According to r²SCAN, TeS2 (space group P63/mmc) (remark: doubtful: it includes the strain energy of another functional's geometry) has a total energy with respect to the P212121 structure of 219.1 meV/atom.